First-principles data

* amorphous In-Ga-Zn oxide (In:Ga:Zn = 1:3:6), In atom (neighbours O at 2.00, 2.09, 2.19, 2.22 and 2.25 Å; nearest metal Zn at 3.02 Å; 3.99 Å from the defect) at interstitial H (charge 0; as H on metal; nearest metals Zn at 1.8 Å, Zn at 1.8 Å, Zn at 2.1 Å, Zn at 2.4 Å and Ga at 3.0 Å): DFT (r2SCAN) (remark: a learned potential made the glass; the structure isn't a minimum in HSE06; this form is never the stable one in HSE06) atomic s spin population ρ_s in the PAW sphere -0.002 electrons, spin-up minus spin-down p occupancy of the atom's PAW sphere -0.001 electrons, d-orbital spin population in the atom's PAW sphere 0.001 electrons
* oxidative-addition intermediate in the homogeneous gas reaction between RuH2(PF3)3 and H2 that produces RuH4(PF3)3, singlet state, old and new bonds both present: ωB97X-D3(BJ) molar entropy at 298 K and 1 bar referenced to the isolated reactants -117.5 J/(mol K), net Hirshfeld charge on the first reactant moiety -0.04 e
* CuAu-ordered Ga0.5Al0.5As, interstitial W, atomically ordered alloy: hybrid DFT (HSE06) (remark: a lower state may be missing; this method missed its lab check on levels) zero-phonon line energy E_ZPL for capture of a hole by the defect with charge 0 0.97 eV, Franck–Condon relaxation energy on hole trapping by the 0 charge state 0.14 eV, mean phonon energy of the q → q + 1 hole-capture transition with q = 0 33 meV, lower-bound estimate of the Huang–Rhys parameter S for hole trapping in charge state 0 4.3, classical barrier for nonradiative hole capture in charge state 0 1.19 eV, emission peak energy for radiative hole capture in charge state 0 0.83 eV
* calcium-doped Hf0.5Zr0.5O2 in the polar Pca2_1 phase, Ca on 3.12% of cation sites with compensating V_O on 1.56% of O sites, on a (111) polar-phase template at +2% epitaxial strain, in its own energetically favored orientation, one Zr16Hf15CaO63 quasirandom configuration: HSE06 on r²SCAN+rVV10 geometries (remark: not checked against measurements) HOMO offset relative to the polar Pca2_1 film, with levels aligned at the anions 0.00 eV, CBM position referenced to the CBM of the polar Pca21 film, using anion alignment 0.00 eV
* zinc-blende gallium arsenide, As-on-Ga antisite defect, overall spin moment 0 μB when the defect charge is +2, 1 μB when it is +1: HISS (remark: such values missed their lab check) vertical transition energy for radiative electron capture, initial charge state +2 0.85 eV, E_opt (vertical), electron photoionization to the conduction band from charge +1 1.21 eV, vertical emission energy for recombination of a valence band hole with the defect in charge state +1 0.51 eV, vertical photoionization energy for hole emission from charge state +2 0.87 eV
* sapphire (alumina), Mg substitutional on Al adjacent to interstitial H, charge -1, spin 1/2, about C3 symmetry, nucleus: Al with 6 O at 1.83 to 2.02 Å, 3.65 Å from the atom with the most spin, mean of 3 alike: PBEsol on HSE06 geometries (remark: this charge is never the stable one; the isotropic part lacks core polarization) ²⁷Al isotropic hyperfine coupling constant 4.60 MHz, axial part b of the aluminum-27 hyperfine interaction (A∥ = A_iso + 2b) 0.56 MHz
* gas-phase abstraction from SiCl(CH3)3 by atomic hydrogen to form SiCl(CH2)(CH3)2 and H2: transition-state theory with Eckart tunneling on ωB97M-V//ωB97X-D3(BJ) log10 k at 100 °C (high-pressure limit, k in cm³ molecule⁻¹ s⁻¹) -15.7, log10 k at 200 °C (high-pressure limit, k in cm³ molecule⁻¹ s⁻¹) -14.7, log10 k at 300 °C (high-pressure limit, k in cm³ molecule⁻¹ s⁻¹) -13.9, log10 k at 400 °C (high-pressure limit, k in cm³ molecule⁻¹ s⁻¹) -13.4
* bcc W(110) / 4 atomic planes of hcp Ti(0001) / fcc Cu(111) junction, bottom-to-top order, 10:9:12 commensurate interface supercell (surface cells per layer), max. strain 2.2%, layer-to-layer twist of close-packed rows 0°, then 29°: LAK + Landauer transport (remark: the same calculation in r2SCAN missed its lab check on sharp joins of pure metals; an idealized interface) area-normalized resistance 7.07 fΩ m², ⟨R⟩ for electrons impinging from the bottom W lead 83.5 %, R̄ (incident from top Cu) 89.0 %, area-normalized Landauer conductance 0.1220 ×10¹⁵ S/m²
* perovskite SrTiO3, (111) film at +2% biaxial strain, space group P1, pseudocubic axes a ≤ b ≤ c: DFT (LDA) (remark: the same calculation in PBEsol on the r2SCAN+rVV10 structure missed its lab check; functionals give different space groups) ε_∞,aa 6.12, ion-clamped dielectric constant along b 6.23, c-axis electronic dielectric constant 6.19
* adlayer of Cp on Si-terminated TiSi(210) (axes b < c < a), A = 1.95 nm²: rev-vdW-DF2 Φ at 2.1 adsorbates per nm² 4.06 eV, mean Bader charge per adsorbate at 2.1 per nm² -0.49 e, Φ at 2.6 adsorbates per nm² 3.99 eV, mean Bader charge per adsorbate at 2.6 per nm² -0.50 e
* reaction N2H4* + F* → NH2NH* + HF* on Mo(110) precovered with 10.7 F per nm², A = 1.12 nm²: RPBE//rev-vdW-DF2 (remark: the layer rearranges into a higher form than its reference, and a lower one may exist; the layer has a lower arrangement that the search missed) E_act vs. separately adsorbed reactants 1.48 eV
* cation–anion codoped Pca2₁ HfO2 (Sc on 12.5% of cation sites, F on 6.25% of anion sites), fully relaxed, single Hf28Sc4O60F4 SQS: DFT (PBEsol) one third of the trace of the static dielectric tensor at fixed strain 21.2, static dielectric constant for E ∥ a (long axis), clamped cell 19.2, ε_22^S (static) 22.3, static dielectric constant parallel to the polarization axis c at constant strain 22.2